Simulation summary

LAK on r2SCAN geometries predicts that an O atom (bonded to 1 In, 1 Ga and 2 Zn; 2.71 Å from the defect) at an O vacancy holding one H (charge +1; as H on metal; the missing O was bonded to 2 In and 2 Zn; nearest metals In at 2.0 Å, Zn at 2.2 Å, Zn at 2.2 Å, In at 2.6 Å and Zn at 3.2 Å) in a-InGaZnO4 (remark: such values missed their lab check; a learned potential made the glass) has a C_Q (e²qQ/h) of ¹⁷O of -2.30 MHz.